First-principles data

Cl substituting for Cu at the metastable form of the coincidence interface of Al-terminated θ-CuAl2(001) with N-terminated WC-type TaN(0001), one solute atom per 1.08 nm², matched at 3:15 surface cells, rotated by 15°, TaN strained by 0.1% and -3.7%
functional: r²SCAN
remark: not checked against measurements; an idealized interface, with no sites tried inside the TaN; the clean interface may be only metastable; a lower structure may exist; the fracture surfaces are metastable; a lower, rearranged form isn't counted; may depend strongly on the coverage; the conductor would break within itself first
free-surface segregation energy from its most stable form, off the lattice sites beside an empty Cu site, in bulk CuAl2 (negative if bound) (solute on the CuAl2 fracture surface): -3.99 eV